Computed values

Task: estimate the r2SCAN+rVV10 result for an M-phase (P21/c) HfO2 (110) film with 8 layers of metal ions and vacuum on both sides (with 1 × (3 O replaced by 2 N) on each face per 38 Å² cell) (remark: not checked against measurements).
Answer: ⟨d_bond⟩ in cation layer 1 from the surface (both faces averaged) 2.062 Å, ⟨d_bond⟩ in cation layer 2 from the surface (both faces averaged) 2.138 Å, ⟨d_bond⟩ in cation layer 3 from the surface (both faces averaged) 2.131 Å and ⟨d_bond⟩ in cation layer 4 from the surface (both faces averaged) 2.123 Å

Task: estimate the r2SCAN+rVV10 result for a slab model of the orthorhombic Pca21 Hf0.5Zr0.5O2 (111) surface (free-standing, 5 cation layers) (polar axis c, Hf and Zr in alternate planes, bare) (remark: not checked against measurements).
Answer: avg. bond length (cation layer no. 1 from the +P surface) 2.109 Å, avg. bond length (cation layer no. 2 from the +P surface) 2.130 Å, avg. bond length (cation layer no. 3 from the +P surface) 2.131 Å, avg. bond length (cation layer no. 4 from the +P surface) 2.132 Å and avg. bond length (cation layer no. 5 from the +P surface) 2.115 Å

Q: What does r2SCAN+rVV10 give for a slab model of the orthorhombic Pca21 ZrO2 (001) surface (free-standing, 6 cation layers) (polar axis c, at +1.5% biaxial strain, with 1 × (OH⁻ added on the positive face and H⁺ added on the negative face) per 27 Å² cell) (remark: not checked against measurements)?
A: The avg. bond length (cation layer no. 1 from the +P surface) is 2.099 Å, the avg. bond length (cation layer no. 2 from the +P surface) is 2.165 Å, the avg. bond length (cation layer no. 3 from the +P surface) is 2.161 Å, the avg. bond length (cation layer no. 4 from the +P surface) is 2.161 Å, the avg. bond length (cation layer no. 5 from the +P surface) is 2.155 Å and the avg. bond length (cation layer no. 6 from the +P surface) is 2.119 Å.